Simulation summary

[harmonic transition-state theory on RPBE//rev-vdW-DF2] Al(C2H5)2Br* → Al(C2H5)Br* + C2H5* on Al-terminated Al3Ti(110) (remark: no saddle, as the path falls straight to the products; a reactant or product has no intact minimum): log10 of the reverse rate constant in s⁻¹ at 300 °C, per site at unit coverages = 8.9